Simulation summary

AlSnF7 (space group Cmcm, No. 63) was studied in r2SCAN meta-GGA, where its average discharge voltage to a 1.5 V cutoff vs. Li metal equals 3.13 V, its gravimetric Li capacity (1.5 V lower cut-off) equals 385 mAh/g and its volume change on Li uptake down to 1.5 V equals 35 %.

NaCuMnGeO4 (space group Pc, No. 7) was studied in r2SCAN+U (remark: the magnetic order is undecided), where its net magnetization equals 0.62 μB/atom.